With r²SCAN, we obtain for Mg6ZnO7 [I4/mmm] (+2.4% biaxial strain in the (110) plane, other dimensions held) an energy relative to the unstrained cell of 12.21 meV/atom and a mean in-plane stress, positive in tension of 8.538 GPa. With r²SCAN, we obtain for Cs$_2$Na$_2$Mg$_4$SbAs$_3$ [I4mm] ((001) biaxial strain, ε = -3.6%) an energy relative to the unstrained cell of 15.96 meV/atom and a mean in-plane stress, positive in tension of -2.454 GPa. With r²SCAN, we obtain for Na2YBiTe3Se [Pm] (+2% biaxial strain in the (010) plane) an energy relative to the unstrained cell of 4.646 meV/atom and a mean in-plane stress, positive in tension of 1.157 GPa. Calculations on SrCaAuSb [F-43m] (+0.75% axial strain in the [100] direction) with PBEsol yield an energy relative to the unstrained cell of 0.268 meV/atom and a uniaxial stress, positive in tension of 0.421 GPa. Calculations on AgCu$_2$PS$_4$ [Pmn2$_1$] (+0.8% axial strain in the [010] direction) with PBEsol yield an energy relative to the unstrained cell of 0.280 meV/atom and a uniaxial stress, positive in tension of 0.633 GPa. With r2SCAN+SOC, we obtain for MgCd$_3$S$_2$Se$_2$ [R3m] ((0001) biaxial strain, ε = -1%) an energy relative to the unstrained cell of 1.809 meV/atom and a mean in-plane stress, positive in tension of -1.398 GPa. Calculations on Fe4HfSi3 [P4/mmm] (-2% biaxial strain in the (001) plane) with MACE-MPA-0 (machine-learned potential) yield an energy relative to the unstrained cell of 11.27 meV/atom and a mean in-plane stress, positive in tension of -7.692 GPa. Calculations on GaAlN$_2$ [R3m] ((10-10) biaxial strain, ε = +2%) with PET-OMat-S (machine-learned potential) yield an energy relative to the unstrained cell of 10.45 meV/atom and a mean in-plane stress, positive in tension of 7.305 GPa. Calculations on Sr$_4$ZnCdBi$_4$ [Cm] (biaxially strained by +3.6% in the (001) plane, cell otherwise fixed) with r²SCAN yield an energy relative to the unstrained cell of 22.88 meV/atom and a mean in-plane stress, positive in tension of 2.672 GPa. Calculations on AlGa$_3$P$_2$Sb$_2$ [C2] ((100) biaxial strain, ε = -1%) with PBEsol yield an energy relative to the unstrained cell of 1.609 meV/atom and a mean in-plane stress, positive in tension of -1.087 GPa. Calculations on CsSnGaF$_6$ [P1] (-1.2% axial strain in the [001] direction) with HSE06 yield an energy relative to the unstrained cell of 0.132 meV/atom and a uniaxial stress, positive in tension of -0.179 GPa. With PET-OMat-S+D3(BJ) (machine-learned potential), we obtain for AlSb [F-43m] ((111) biaxial strain, ε = +1%) an energy relative to the unstrained cell of 2.113 meV/atom and a mean in-plane stress, positive in tension of 1.132 GPa. Calculations on MgZnTe2 [P-4m2] (+1.5% biaxial strain in the (100) plane) with r²SCAN yield an energy relative to the unstrained cell of 3.480 meV/atom and a mean in-plane stress, positive in tension of 1.212 GPa. With PBEsol, we obtain for MgHfN$_2$ [R-3m] (-0.5% axial strain in the [0001] direction) an energy relative to the unstrained cell of 0.365 meV/atom and a uniaxial stress, positive in tension of -1.738 GPa. With r2SCAN+rVV10, we obtain for ZrTiS$_4$ [P-3m1] ((0001) biaxial strain, ε = -1.5%) an energy relative to the unstrained cell of 5.574 meV/atom and a mean in-plane stress, positive in tension of -2.781 GPa. Calculations on Pd$_3$Si$_2$ [R-3m] ((0001) biaxial strain, ε = +2.4%) with HSE06 (remark: doubtful) yield an energy relative to the unstrained cell of 11.18 meV/atom. Calculations on In$_5$SnSb$_3$Te [P1] (-3.6% axial strain in the [010] direction) with PET-OMat-S (machine-learned potential) yield an energy relative to the unstrained cell of 6.403 meV/atom and a uniaxial stress, positive in tension of -1.589 GPa. Calculations on Ba2Cu2STeSe [Cm] (+1% biaxial strain in the (001) plane) with r²SCAN yield an energy relative to the unstrained cell of 1.081 meV/atom and a mean in-plane stress, positive in tension of 0.650 GPa. Calculations on zinc-blende ZnS [F-43m] ((111) biaxial strain, ε = -0.5%) with MS-PBEl (remark: doubtful: the pseudopotential, basis or grid may have caused an error) yield an energy relative to the unstrained cell of 0.578 meV/atom and a mean in-plane stress, positive in tension of -0.840 GPa. With LDA, we obtain for Al$_2$BAs$_3$ [P3m1] (ε = +1% along [0001], all other strain components zero) an energy relative to the unstrained cell of 1.115 meV/atom and a uniaxial stress, positive in tension of 1.989 GPa. With r²SCAN, we obtain for CaIn$_2$O$_4$ [Cmcm] ((100) biaxial strain, ε = +1%) an energy relative to the unstrained cell of 2.568 meV/atom and a mean in-plane stress, positive in tension of 3.215 GPa. With LDA, we obtain for MgCdZn$_2$Se$_2$S$_2$ [C2] (biaxially strained by -2.25% in the (001) plane, cell otherwise fixed) an energy relative to the unstrained cell of 10.79 meV/atom and a mean in-plane stress, positive in tension of -3.535 GPa. Calculations on Al2NP [Pmn21] (+1% biaxial strain in the (001) plane) with r²SCAN yield an energy relative to the unstrained cell of 2.724 meV/atom and a mean in-plane stress, positive in tension of 3.028 GPa. Calculations on HfS$_2$ [R-3m] (ε = +1% along [0001], all other strain components zero) with rev-vdW-DF2 yield an energy relative to the unstrained cell of 0.118 meV/atom and a uniaxial stress, positive in tension of 0.320 GPa. Calculations on LT-ZrMo$_2$O$_8$ ((001) biaxial strain, ε = +0.8%) with PBEsol yield an energy relative to the unstrained cell of 0.792 meV/atom and a mean in-plane stress, positive in tension of 0.866 GPa. With PBEsol, we obtain for SrLi$_2$GeS$_2$Se$_2$ [C2] ((001) biaxial strain, ε = -1%) an energy relative to the unstrained cell of 1.179 meV/atom and a mean in-plane stress, positive in tension of -0.872 GPa. With PBEsol, we obtain for Ag$_2$Ga$_2$S$_3$Te [C2] ((001) biaxial strain, ε = +3%) an energy relative to the unstrained cell of 9.333 meV/atom and a mean in-plane stress, positive in tension of 2.180 GPa. With CHGNet 0.3.0 (machine-learned potential), we obtain for TiGaSi [Cmcm] (+1.6% uniaxial strain along [010], other dimensions held) an energy relative to the unstrained cell of 1.253 meV/atom and a uniaxial stress, positive in tension of 1.506 GPa. Calculations on Cd$_5$HgSe$_4$Te$_2$ [P3m1] (+4.5% axial strain in the [11-20] direction) with MACE-MPA-0+D3(BJ) (machine-learned potential) yield an energy relative to the unstrained cell of 5.906 meV/atom and a uniaxial stress, positive in tension of 1.324 GPa. With MACE-MPA-0 (machine-learned potential), we obtain for pseudowollastonite-type SrSiO$_3$ ((001) biaxial strain, ε = +2.4%) an energy relative to the unstrained cell of 5.640 meV/atom and a mean in-plane stress, positive in tension of 2.351 GPa. Calculations on InAlPAs [P3m1] (-3% uniaxial strain along [1-100]) with PBEsol yield an energy relative to the unstrained cell of 6.542 meV/atom and a uniaxial stress, positive in tension of -2.808 GPa. With r²SCAN, we obtain for cubic antiperovskite Sr$_3$SnO (biaxially strained by +2.4% in the (001) plane, cell otherwise fixed) an energy relative to the unstrained cell of 11.14 meV/atom and a mean in-plane stress, positive in tension of 2.558 GPa.